Q: What does DFT (r2SCAN) give for Rb2Ag4S3 (C2/m)?
A: The electron DOS effective mass is 0.32 mₑ, the effective density of states in the conduction band at 300 K is 4.5e+18 per cm³, the CB1–CB2 separation is 0.99 eV, the effective mass of a hole (m*h) is 0.47 mₑ, the valence-band density-of-states effective mass is 1.0 mₑ and the effective density of states for holes at T = 300 K is 2.5e+19 per cm³.

Q: What does r2SCAN+U give for RbCeSn₂Cl₈ (rubidium cerium tin chloride) (C2/m)?
A: The electron DOS effective mass is 19 mₑ, the effective density of states in the conduction band at 300 K is 2e+21 per cm³, the energy separation to the next conduction band of the same spin is 0.00 eV, the energy offset to the CBM of the other spin channel is 0.78 eV, the valence-band density-of-states effective mass is 20 mₑ and the effective density of states for holes at T = 300 K is 2.3e+21 per cm³.

Q: What does r2SCAN+rVV10 give for CsTlInCl₃ (cesium thallium indium chloride) (C2/m)?
A: The electron DOS effective mass is 2.0 mₑ, the effective density of states in the conduction band at 300 K is 7.2e+19 per cm³, the CB1–CB2 separation is 0.48 eV, the effective mass of a hole (m*h) is 1.0 mₑ, the valence-band density-of-states effective mass is 1.7 mₑ and the effective density of states for holes at T = 300 K is 5.8e+19 per cm³.

Task: estimate the r2SCAN+rVV10 result for TlAuCl₂ (thallium gold chloride) (R3̄m).
Answer: electron DOS effective mass 1.9 mₑ, effective density of states in the conduction band at 300 K 6.3e+19 per cm³, CB1–CB2 separation 2.15 eV, effective mass of a hole (m*h) 1.4 mₑ, valence-band density-of-states effective mass 9.2 mₑ and effective density of states for holes at T = 300 K 7e+20 per cm³

Q: What does DFT (r2SCAN) give for Rb₂K₃PuO₆ (rubidium potassium plutonium oxide) (C2/m)?
A: The electron DOS effective mass is 15 mₑ, the effective density of states in the conduction band at 300 K is 1.4e+21 per cm³, the energy separation to the next conduction band of the same spin is 0.00 eV, the energy offset to the CBM of the other spin channel is 0.17 eV, the effective mass of a hole (m*h) is 9.5 mₑ and the valence-band density-of-states effective mass is 8.3 mₑ.

Task: estimate the DFT (r2SCAN) result for CuCrZrS₄ (copper chromium zirconium sulfide) (P2).
Answer: electron DOS effective mass 1.6 mₑ, effective density of states in the conduction band at 300 K 4.9e+19 per cm³, energy separation to the next conduction band of the same spin 0.06 eV, effective mass of a hole (m*h) 1.3 mₑ, valence-band density-of-states effective mass 2.0 mₑ and effective density of states for holes at T = 300 K 7.4e+19 per cm³

Q: What does r2SCAN+rVV10 give for La₂Se₂S (Cmc2₁)?
A: The electron DOS effective mass is 0.47 mₑ, the effective density of states in the conduction band at 300 K is 8.2e+18 per cm³, the CB1–CB2 separation is 0.96 eV, the effective mass of a hole (m*h) is 0.74 mₑ, the valence-band density-of-states effective mass is 1.0 mₑ and the effective density of states for holes at T = 300 K is 2.5e+19 per cm³.

Task: estimate the DFT (r2SCAN) result for beta-BeO.
Answer: electron DOS effective mass 0.58 mₑ, effective density of states in the conduction band at 300 K 1.1e+19 per cm³, CB1–CB2 separation 3.45 eV, effective mass of a hole (m*h) 1.7 mₑ, valence-band density-of-states effective mass 3.6 mₑ and effective density of states for holes at T = 300 K 1.7e+20 per cm³

Q: What does r2SCAN+U give for Bi11Co2O20 (P1)?
A: The electron DOS effective mass is 3.0 mₑ, the effective density of states in the conduction band at 300 K is 1.3e+20 per cm³, the energy separation to the next conduction band of the same spin is 0.07 eV, the energy offset to the CBM of the other spin channel is 0.17 eV, the effective mass of a hole (m*h) is 1.7 mₑ and the valence-band density-of-states effective mass is 1.0 mₑ.

Q: What does r2SCAN+U give for NaV₂O₄ (sodium vanadium oxide) (C2/c)?
A: The electron DOS effective mass is 4.7 mₑ, the effective density of states in the conduction band at 300 K is 2.6e+20 per cm³, the energy separation to the next conduction band of the same spin is 0.00 eV, the energy offset to the CBM of the other spin channel is 0.93 eV, the effective mass of a hole (m*h) is 2.2 mₑ and the valence-band density-of-states effective mass is 1.7 mₑ.

Task: estimate the r2SCAN+U result for MgNi₂O₄ (magnesium nickel oxide) (Cm).
Answer: electron DOS effective mass 1.0 mₑ, effective density of states in the conduction band at 300 K 2.5e+19 per cm³, energy separation to the next conduction band of the same spin 0.31 eV, energy offset to the CBM of the other spin channel 0.32 eV, effective mass of a hole (m*h) 1.7 mₑ and valence-band density-of-states effective mass 1.2 mₑ

Task: estimate the r2SCAN+rVV10 result for LuBr₃ (lutetium bromide) (R3̄).
Answer: electron DOS effective mass 6.7 mₑ, effective density of states in the conduction band at 300 K 4.3e+20 per cm³, CB1–CB2 separation 0.04 eV, effective mass of a hole (m*h) 1.4 mₑ, valence-band density-of-states effective mass 2.2 mₑ and effective density of states for holes at T = 300 K 8e+19 per cm³

Q: What does r2SCAN+rVV10 give for Rb₆BrCl₂F₃ (C2/m)?
A: The electron DOS effective mass is 0.44 mₑ, the effective density of states in the conduction band at 300 K is 7.4e+18 per cm³, the CB1–CB2 separation is 1.27 eV, the effective mass of a hole (m*h) is 2.9 mₑ, the valence-band density-of-states effective mass is 6.2 mₑ and the effective density of states for holes at T = 300 K is 3.8e+20 per cm³.

Task: estimate the DFT (r2SCAN) result for ScAl₃C₃ (scandium aluminum carbide) (P6₃/mmc).
Answer: electron DOS effective mass 1.1 mₑ, effective density of states in the conduction band at 300 K 3e+19 per cm³, CB1–CB2 separation 0.09 eV, effective mass of a hole (m*h) 0.36 mₑ, valence-band density-of-states effective mass 0.56 mₑ and effective density of states for holes at T = 300 K 1e+19 per cm³

Q: What does DFT (r2SCAN) give for SrMnGe (strontium manganese germanide) (P4/nmm)?
A: The electron DOS effective mass is 0.54 mₑ, the effective density of states in the conduction band at 300 K is 1e+19 per cm³, the energy separation to the next conduction band of the same spin is 0.00 eV, the effective mass of a hole (m*h) is 0.36 mₑ, the valence-band density-of-states effective mass is 1.3 mₑ and the effective density of states for holes at T = 300 K is 3.7e+19 per cm³.

Task: estimate the DFT (r2SCAN) result for Li3MnPtO6 (C2).
Answer: electron DOS effective mass 4.2 mₑ, effective density of states in the conduction band at 300 K 2.1e+20 per cm³, energy separation to the next conduction band of the same spin 2.25 eV, effective mass of a hole (m*h) 10 mₑ, valence-band density-of-states effective mass 13 mₑ and effective density of states for holes at T = 300 K 1.2e+21 per cm³

Task: estimate the r2SCAN+rVV10 result for C₂₄H₃₀O₁₈P₆Tb₂ (P1̄).
Answer: electron DOS effective mass 4.2 mₑ, effective density of states in the conduction band at 300 K 2.2e+20 per cm³, CB1–CB2 separation 0.05 eV, effective mass of a hole (m*h) 5.6 mₑ, valence-band density-of-states effective mass 5.3 mₑ and effective density of states for holes at T = 300 K 3.1e+20 per cm³

Q: What does r2SCAN+U+rVV10 give for Fr2MoBr6 (Fm-3m)?
A: The electron DOS effective mass is 3.6 mₑ, the effective density of states in the conduction band at 300 K is 1.7e+20 per cm³, the energy separation to the next conduction band of the same spin is 2.02 eV, the energy offset to the CBM of the other spin channel is 1.37 eV, the effective mass of a hole (m*h) is 3.3 mₑ and the valence-band density-of-states effective mass is 4.1 mₑ.

Q: What does DFT (r2SCAN) give for Sc₂InIO₈ (Cmmm)?
A: The electron DOS effective mass is 0.69 mₑ, the effective density of states in the conduction band at 300 K is 1.4e+19 per cm³, the CB1–CB2 separation is 2.78 eV, the effective mass of a hole (m*h) is 2.0 mₑ, the valence-band density-of-states effective mass is 1.9 mₑ and the effective density of states for holes at T = 300 K is 6.7e+19 per cm³.

Task: estimate the r2SCAN+rVV10 result for C₅H₄O₄N₂ (P2₁).
Answer: electron DOS effective mass 8.7 mₑ, effective density of states in the conduction band at 300 K 6.4e+20 per cm³, CB1–CB2 separation 0.00 eV, effective mass of a hole (m*h) 6.0 mₑ, valence-band density-of-states effective mass 8.2 mₑ and effective density of states for holes at T = 300 K 5.9e+20 per cm³

Task: estimate the DFT (r2SCAN) result for alumotantite (AlTaO₄).
Answer: electron DOS effective mass 2.3 mₑ, effective density of states in the conduction band at 300 K 8.7e+19 per cm³, CB1–CB2 separation 0.00 eV, effective mass of a hole (m*h) 1.8 mₑ, valence-band density-of-states effective mass 3.2 mₑ and effective density of states for holes at T = 300 K 1.4e+20 per cm³

Task: estimate the r2SCAN+U result for KMn₄(PO₄)₃ (Pnma).
Answer: electron DOS effective mass 0.52 mₑ, effective density of states in the conduction band at 300 K 9.5e+18 per cm³, energy separation to the next conduction band of the same spin 0.38 eV, effective mass of a hole (m*h) 4.2 mₑ, valence-band density-of-states effective mass 3.7 mₑ and effective density of states for holes at T = 300 K 1.8e+20 per cm³

Task: estimate the r2SCAN+U result for Ba2NiMnClF7 (P21/m).
Answer: electron DOS effective mass 7.0 mₑ, effective density of states in the conduction band at 300 K 4.6e+20 per cm³, energy separation to the next conduction band of the same spin 0.00 eV, energy offset to the CBM of the other spin channel 1.19 eV, effective mass of a hole (m*h) 11 mₑ and valence-band density-of-states effective mass 9.6 mₑ

Task: estimate the r2SCAN+rVV10 result for CdGaBrCl4 (C2/m).
Answer: electron DOS effective mass 0.56 mₑ, effective density of states in the conduction band at 300 K 1e+19 per cm³, CB1–CB2 separation 0.62 eV, effective mass of a hole (m*h) 2.1 mₑ, valence-band density-of-states effective mass 4.5 mₑ and effective density of states for holes at T = 300 K 2.4e+20 per cm³